Calculated properties

Calculations on the model's only Mo atom bonded to eight Mo and two O in the electrode in a stack of a-Al2O3 with Mo(110) top and bottom electrodes with PBEsol on r2SCAN geometries (remark: atoms' shifts narrowly missed their lab check; one small model of the interface; the stack has a lower, rebuilt form) yield an initial-state Mo 3d binding energy minus its mean value inside the electrode of 0.25 eV.